Calculated properties

Calculations on the Ti-F pair (Ti on Cu's site and F on Cu's site) in Cu in Fm-3m (108-site supercell, 1.90 Å apart, on lattice sites 2.53 Å apart, sharing 4 host neighbours) with RPBE on rescaled r²SCAN geometries (remark: the same calculation in r2SCAN missed its lab check on indium's pairs in Cu and Ag) yield a binding energy (positive for attraction) of 0.793 eV.
With HSE, we obtain for a Si atom (bonded to 1 H at 1.66 Å and 3 Si at 2.36 to 2.49 Å; bonded to the added H; 0.7 Å into the Si from the interface) at interstitial H (charge +1; 0.3 Å into the Si from the interface) in a stack of SiO₂/Si(001) (model 2) (remark: one small model of the interface) a q_IAO(Si) in the ground state of 0.13 e.
Calculations on interstitial O near the a-HfO₂/a-In₂O₃ interface (6.8 Å into the amorphous In2O3 from interface 1, bonded to 1 In + 2 O at charge +2, bonded to 4 In at charge -2) with HSE (remark: one site in one model; the defect moves or rebonds away from this site) yield a total spin magnetisation in charge state +1 of 1 Bohr magnetons, a shortest bond length of the O atom, to In, charge state +1 of 2.074 Å, a q_IAO(O), charge state +1 of -0.83 e and a highest Hirshfeld atomic spin density, on O, q = +1 of 0.57 Bohr magnetons.
Calculations on the Ti-on-Mo substitutional defect in unsupported monolayer 2H-MoS₂ subjected to 2% equibiaxial compression with rev-vdW-DF2 (remark: not checked against measurements) yield a neutral defect formation energy referenced to hcp Ti and bcc Mo of 0.21 eV.
Calculations on a C atom (bonded to H and C, and to Si and Ti of the surface; one of 2 alike) of intact adsorbed C2H2 on pristine C54 TiSi₂(001) (coverage 0.64 per nm²) with RPBE ΔSCF on r²SCAN+rVV10 geometries (remark: its lab check passed, but had no case like this; the thin slab distorts; the surface is metastable, as it has a lower form) yield a BE(C 1s) relative to the Fermi edge with single-line experimental calibration of 283.08 eV.
With r²SCAN on r²SCAN+rVV10 geometries, we obtain for the reaction Si-O + HCl → Si-Cl + H-O of one molecule with one Si-O bond in bond-switching model of amorphous SiO₂ at normal density (at one 1.62 Å bond picked for a low transition state, with the attacked Si bonded to 4 O, and the leaving O to 2 Si at an angle of 122° to the bond) (remark: not checked against measurements; the glass is a bond-switching model) a pre-reactive complex energy relative to the separated reactants (free molecule and empty glass) of 0.17 eV.
Calculations on the Fe interstitial in alpha-quartz GeO₂ with HSE (remark: a lower state may be missing; a further charge may be stable; this method missed its lab check) yield a maximum stable charge state of 3 e and a lowest stable defect charge state of 0.00 e.
With r²SCAN+rVV10, we obtain for a single W adatom on Al(111) with Ru in a quarter of its top layer (remark: this method missed its lab check on metal adatoms; the adatom is metastable, as it's lower once it enters or rearranges the surface; the adatom is partly embedded, or the surface buckles under it; functionals disagree on its spin; the added element's arrangement is assumed) an adatom binding energy relative to the free atom (negative = bound) of -5.406 eV.
With ωB97X-D3(BJ), we obtain for the gas-phase reaction of tetracarbonyl(cyclopentadienyl)tantalum with HCl to form TaCl(CO)₄ and cyclopentadiene a ΔS_rxn at 298 K and 1 bar of 25.9 J/(mol K) and a ZPE contribution to the enthalpy of reaction of 7.1 kJ/mol.
With r²SCAN, we obtain for an O atom (bonded to 1 Ga and 3 Zn at 1.88 to 2.40 Å) in amorphous indium gallium zinc oxide with an atomic ratio of In:Ga:Zn = 1:1:4 (defect-free, quenched sample 5) (remark: such values missed their lab check; a learned potential made the glass) an electric quadrupole coupling constant C_Q of the O-17 nucleus of 3.68 MHz and an electric-field-gradient (EFG) asymmetry η of 0.79.
Calculations on the etch reaction NiO(s) + 2 HCl(g) + 2 CO(g) → NiCl2(CO)2(g) + H2O(g) of NiO(s) in Fm-3m with r²SCAN+rVV10 yield an overall reaction energy per atom removed of -0.93 eV.
Calculations on the reaction Rh(hfac)(CO)2* → Rh(hfac)(CO)* + CO* on Rh(211) precovered with 5.6 CO per nm² (1.78 nm² cell, hfac: hexafluoroacetylacetonate) with RPBE//rev-vdW-DF2 (remark: the reactant is unbound in this method, so this means little) yield an E_a from the adsorbed reactant of 0.61 eV.
Calculations on a Si atom (bonded to 3 H and Si) of intact adsorbed Si2H6 on hydroxylated monoclinic ZrO2(-111), with 4.5 bridging OH per nm² (coverage 0.75 per nm²) with r²SCAN+rVV10 (remark: a bond of the surface opens) yield a shortest Si–H bond length of 1.49 Å, a longest Si-H bond distance of 1.51 Å, a length of the Si–Si bond of 2.38 Å and a height above the topmost non-hydrogen atom of the adsorbate-free surface of 1.7 Å.
With HSE, we obtain for an O vacancy filled by one H in amorphous In-Si-Zn oxide, In:Si:Zn atomic ratio 3:1:2 (mean over sites) (remark: a learned potential made the glass; not checked against measurements) a reaction energy per H atom for vacancy filling by H₂ gas (negative if favourable), vacancy charge 0 empty and +1 filled, E_F at the conduction band minimum of -0.23 eV and a reaction energy per H atom for vacancy filling by H₂ gas (negative if favourable), vacancy charge +2 empty and +1 filled, E_F at the conduction band minimum of -0.50 eV.
Calculations on an unsupported 0.43-nm-thick nanosheet with (100) faces, made of N1 W2 in I4₁/amd, #141 (2 atomic layers) with r²SCAN (remark: not checked against measurements) yield a per-atom excess energy E_exc vs. bulk (0 K) of 0.680 eV per atom and a (E − E_bulk)/A at 0 K (A the nominal surface area) of 1.94 J/m².
Calculations on Ge on As's site in Al8SbAs7 in F-43m (an ordered alloy, on the 24g site with 4 Al neighbours at a mean 2.47 Å) with DD-RSH-CAM (remark: may be too deep; this method missed its lab check) yield a (−/0) level relative to the valence band maximum of 0.52 eV and a (−/0) level's depth below the conduction band minimum of 1.27 eV.
Calculations on the Cr interstitial in 4H-SiC (in the lowest form on its migration path) with HSE (remark: the supercell may bias an open shell's anisotropy; not checked against measurements) yield a lowest eigenvalue of the elastic dipole tensor in charge state +1, with the Fermi level at the VBM (positive for lattice expansion) of 3.7 eV, an intermediate principal value of the elastic dipole tensor (positive = expansive) for charge state +1, Fermi level at the VBM of 15.1 eV and a maximum principal elastic dipole, charge +1, E_F − E_VBM = 0 (positive for expansion) of 15.1 eV.
With GGA-PBEsol, we obtain for F GB diffusion in fcc Ir (along the Σ3(111)[11̄0] STGB) (remark: the same calculation in r2SCAN missed its lab check) an activation energy Q for diffusion parallel to [11̄0], incl. any defect formation of 2.95 eV, an activation energy Q for diffusion parallel to [112̄], incl. any defect formation of 2.95 eV, a minimum activation energy over directions, referenced to bulk diffusion of -0.32 eV and an effective boundary activation energy with segregation, Q_gb + E_seg, minus the bulk activation energy (lowest-Q direction) of -0.60 eV.
Calculations on an O vacancy with added 2 F near the interface of amorphous HfO2 on amorphous SiO2 (1.2 Å into the amorphous HfO2 from interface 1) with r²SCAN (remark: one site in one model; a nearby site is lower; a lower state of another sort isn't counted; a lower structure may be missing; includes a wider rearrangement of the stack; not checked against measurements) yield a BE (positive if bound) vs. 2 separate interstitial F 4.7 Å into a-HfO₂, E_F set at the a-HfO₂ VBM of 2.62 eV.
Calculations on a Zn atom (bonded to 4 O; to 5 O without the defect; 2.24 Å from the defect) at an O vacancy holding one H (charge +1; as H on metal; the missing O was bonded to 3 In and 1 Zn; nearest metals In at 2.0 Å, Zn at 2.2 Å, In at 2.2 Å, In at 2.7 Å and Zn at 3.3 Å) in amorphous In-Zn oxide (In:Zn = 2:1) with LAK on r²SCAN geometries (remark: such values missed their lab check; a learned potential made the glass) yield a C_Q (e²qQ/h) of ⁶⁷Zn of 27.2 MHz.
Calculations on the gas-phase protolysis Cu(hfac)(cod) + HCl → Cu(cod)Cl + Hhfac (Hhfac: hexafluoroacetylacetone (enol), cod: 1,5-cyclooctadiene, hfac: hexafluoroacetylacetonate) with r²SCAN-D4//ωB97X-D3(BJ) (remark: the same calculation in ωB97M-V missed its lab check on transition metals' reaction enthalpies) yield a ΔH_rxn at 298 K of 33.0 kJ/mol.
Calculations on an N atom (in C8H24N4Ta; bonded to 2 C and Ta; N-C 1.45 Å, N-Ta 1.97 Å; one of 3 alike) of the adsorbed product of the step Ge-H* + Ta(NMe2)5 → Ge-Ta(NMe2)4* + HNMe2 on Ge(100)-(2×1):H with H–Ge–Ge–H dimers (coverage 0.78 per nm²) with PBEsol ΔSCF on r²SCAN+rVV10 geometries (remark: not checked against measurements; the product may have lower forms) yield a N 1s binding energy shift with respect to N bonded to 2 C and Ta in gaseous pentakis(dimethylamido)tantalum, average of 5 such atoms of 0.36 eV.
With r²SCAN+rVV10, we obtain for the reaction Ni(NMe3)* + NMe3(g) → Ni(NMe3)2* at the added Ni atom (originally bonded to 4 Cl) on NiCl₂(101̄4) surface with one added formula unit of NiCl₂ (1.44 nm² cell) (remark: not checked against measurements) a reaction energy for uptake of the ligand of -0.80 eV.
Calculations on Rh on Ga's site in zinc-blende GaAs in F-43m (net spin 0 μB at charge +2 and 1 μB at charge +1) with r²SCAN (remark: one charge would lose its carrier to a band; such energies were too low in their lab check) yield a vertical emission energy for radiative electron capture at charge state +2 of 0.89 eV and an E_opt (vertical), hole photoionization to the valence band from charge +2 of 0.07 eV.
Calculations on zinc-blende-type AlN alloyed with Sr and Si at cation fractions of 12.5% and 12.5%, respectively (stress-free, one quasi-random Al36Sr6Si6N48 cell) with r²SCAN+rVV10 yield an effective coordination number (ECN) of N of 3.4 and a mean bond length of nitrogen atoms of 1.881 Å.
With LC-ωPBE-D3(BJ)/SMD//B3LYP-D4, we obtain for the aqueous cleavage of the Zr-N bond of ZrF3-NH2 (a cluster model of the oxidised surface of a nitride of Zr) by HCl (3 further explicit waters, etchant at 1 mol/L, its parts already together, a path on which the metal first binds the new group) (remark: this method missed its lab check; the metal has fewer neighbors than in many solids, so may react far more easily than its film; the metal may hold too few waters; ωB97M-V's barriers on metals are below measured ones) a maximum Gibbs energy rise from the reactants or any minimum to a later transition state at 25 °C of 44.7 kJ/mol and a log10 of the Eyring rate constant per bond (s⁻¹) at 25 °C and 1 M preassociated etchant of 5.0.
With r²SCAN, we obtain for oxygen interstitial defect in a-Ga-Zn-O, Ga/Zn = 1/2 (at a site where it rests at charge 0 as a peroxide ion, with O bonded to Zn at 1.97 Å, Zn at 2.04 Å, Zn at 2.20 Å, and O bonded to Zn at 2.01 Å, Ga at 2.20 Å, Zn at 2.50 Å) (remark: a learned potential made the glass; not checked against measurements, and a related check on crystals missed; a single hole may be bound too weakly; one site in one model) an effective correlation energy U of -0.53 eV.
Calculations on an O atom (bonded to 2 In and 1 Ga at 1.81 to 2.11 Å) (the higher in coupling of 2 such) in amorphous indium gallium zinc oxide with an atomic ratio of In:Ga:Zn = 10:1:1 (defect-free, quenched sample 5) with HSE06 on r²SCAN geometries (remark: such values missed their lab check; a learned potential made the glass) yield an electric quadrupole coupling constant C_Q of the O-17 nucleus of 5.35 MHz.
Calculations on Si-site Au in zincblende Ge₀.₅Si₀.₅ (ordered model, charge +1, no free-carrier scattering, 1e20 defects/cm³, 300 K, relaxation-time approximation) with PBEsol (partly with r²SCAN force constants) + T-matrix and Boltzmann transport (remark: the same calculation in r2SCAN missed its lab check on dopants that give free carriers; rough, as its electronic state depends on the k-points; the real, disordered material conducts heat much less well; the force constants are rough) yield a phonon frequency at 50% thermal conductivity accumulation of 2.9 THz and a mean free path below which phonons carry 50% of the heat of 46 nm.
With HSE, we obtain for Ga substituting for As near the interface of HfO₂ on GaAs(110) (3.1 Å into the GaAs from interface 1, the upper (110) face of GaAs against HfO2, at a site bonded to 4 Ga) (remark: one site in one model; a metastable level; this method missed its lab check; includes rebonding) a vertical transition level relative to the valence band maximum of GaAs, q = 0 → -1 of 1.86 eV, a reorganisation energy released in charge state -1 after vertical charge transition from 0 of 1.01 eV, a vertical transition level relative to the valence band maximum of GaAs, q = -1 → 0 of 0.10 eV, a reorganisation energy released in charge state 0 after vertical charge transition from -1 of 0.75 eV and a ΔQ = (Σ m_i ΔR_i²)^½ between charge states 0 and -1 of 18.4 amu^½ Å.
Calculations on a single W adatom on the Ta(110) surface whose outermost layer is one-quarter Mo with r²SCAN+rVV10 (remark: the added element's arrangement is assumed) yield a d_TS(ad–Ta), shortest, lowest-barrier hop of 2.42 Å, an adatom height at the transition state of the easiest hop, relative to the clean surface's outermost atom of 1.81 Å, a Bader charge at the saddle point for the most favorable hop of -0.51 e and a magnitude of the adatom's Hirshfeld magnetic moment (spin only) at the easiest hop's transition state of 0.60 Bohr magnetons.
Calculations on Ta migration by the interstitial mechanism in cubic Y2O3 in Ia-3 (path: the lowest for long-range travel, charge +2) with r²SCAN (remark: a change of spin could lower the barrier; the supercell may bias an open shell's anisotropy; not checked against measurements) yield an E_m(ΔV/V_0 = -1.5%, hydrostatic strain) of 2.405 eV, an E_m(ΔV/V_0 = +1.5%, hydrostatic strain) of 2.388 eV, a lowest migration barrier over all orientations under -2% biaxial strain in the (001) plane of 2.123 eV, a lowest migration barrier over all orientations under +2% biaxial strain in the (001) plane of 1.963 eV, a migration energy at -1% strain under uniaxial stress along [110], most favorable orientation of 2.317 eV and a migration energy at +1% strain under uniaxial stress along [110], most favorable orientation of 2.235 eV.